Simulation summary

DFT (LDA) predicts that CoCu2Mo2Rh3 [C222] (remark: doubtful: it includes the strain energy of another functional's geometry) has a formation energy of -0.07 eV/atom.